According to r²SCAN+rVV10, ordered CdTe₀.₅Se₀.₅ (P3m1, #156) has a Pugh's ratio B/G of 3.54, a longitudinal sound velocity of 3.38 km/s, a shear-wave speed cs of 1.53 km/s, a vm of 1.72 km/s, a Debye characteristic temperature of 163 K and a κ_min of 0.36 W/mK.